Compound	System	Functional	Remark	Result
reaction MoCp(CO)2(NO)* → Mo(cyclo[CCHCHCHCH])(CO)2(NO)* + H* on Mo(110) precovered with 11.4 H per nm²	1.75 nm² cell	harmonic transition-state theory on rev-vdW-DF2	this method missed its lab check on clean surfaces' barriers; an adsorbed state may be short-lived; the barrier may be too high, as the path starts above the reactants' lowest state; may be too fast, as any rise to the separated fragments isn't counted	log10 k_f(200 °C) in s⁻¹ -4.9; log10 k_f(300 °C) in s⁻¹ -1.7; log10 k_f(400 °C) in s⁻¹ 0.6
elementary step CH3CH2CH2CH2* + * → CH3CH2CHCH2* + H* on Ru(0001)	-	harmonic transition-state theory on rev-vdW-DF2	this method missed its lab check on barriers	log10 k_f(200 °C) in s⁻¹ 12.7; log10 k_f(300 °C) in s⁻¹ 12.8; log10 k_f(400 °C) in s⁻¹ 12.8; log₁₀(k_−1/s⁻¹), reverse step, per site with θ = 1 for each reacting adsorbate, T = 300 °C 7.3
the reaction Rh(acac)(cod)* → Rh(cod)* + acac* on Rh(111) precovered with 0.6 acac per nm²	1.57 nm² cell, acac: acetylacetonate, cod: 1,5-cyclooctadiene	harmonic transition-state theory on rev-vdW-DF2	this method missed its lab check on clean surfaces' barriers; DFT didn't follow the whole path; may be too fast, as any rise to the separated fragments isn't counted	log10 k_f(200 °C) in s⁻¹ 10.2; log10 k_f(300 °C) in s⁻¹ 10.8; log10 k_f(400 °C) in s⁻¹ 11.2; log₁₀ of the reaction probability per gas-surface collision at 300 °C, without blocking by the layer 0.0